DFT results

r2SCAN+rVV10//rev-vdW-DF2 predicts that Ru(acac)2(CO)2* → Ru(acac)(CO)2* + acac* on Ru(0001) with 12.6 Si nm⁻² preadsorbed (1.59 nm² cell, acac: acetylacetonate) (remark: the same calculation in rev-vdW-DF2 missed its lab check on clean surfaces' barriers; the surface itself rearranges; an adsorbed state may be short-lived; the layer has a lower arrangement that the search missed; the search may have missed a lower arrangement of the layer; the path may rise further; only an estimate, as no saddle converged) has a forward activation barrier from the adsorbed reactant of 0.83 eV. optB88-vdW//rev-vdW-DF2 gives the reaction Rh(C2H4)2(Cp)* → Rh(C2H4)(Cp)* + C2H4* on Rh(211) precovered with 1.7 (Cp) per nm² (simulation cell of 1.78 nm² in the surface plane) (remark: the same calculation in rev-vdW-DF2 missed its lab check on clean surfaces' barriers; the layer rearranges into a higher form than its reference, and a lower one may exist; an adsorbate's ring lies on the surface, and has nearly left its metal; an adsorbed state may be short-lived; the search may have missed a lower arrangement of the layer) a forward activation barrier from the adsorbed reactant of 0.02 eV. r2SCAN+rVV10//rev-vdW-DF2 predicts that CH3OH* decomposition to CH2OH* + H* over Ir(211) in the presence of coadsorbed ethylcyclopentadienyl (EtCp) at 1.6 nm⁻² (simulation cell of 1.82 nm² in the surface plane) (remark: the same calculation in rev-vdW-DF2 missed its lab check on clean surfaces' barriers; the barrier may be too high, as the path starts above the reactants' lowest state) has a forward activation barrier from the adsorbed reactant of 0.47 eV and an activation barrier for the back reaction starting from separately adsorbed products of 1.32 eV. optB88-vdW//rev-vdW-DF2 predicts that MoO2(acac)2* → MoO(acac)2* + O* on the Mo(110) surface carrying 24.0 adsorbed B per nm² (1.75 nm² cell, acac: acetylacetonate) (remark: the same calculation in rev-vdW-DF2 missed its lab check on clean surfaces' barriers; a ligand has nearly left the adsorbed molecule; the barrier may be too high, as the path starts above the reactants' lowest state; the search may have missed a lower arrangement of the layer) has a forward activation barrier from the adsorbed reactant of 1.42 eV.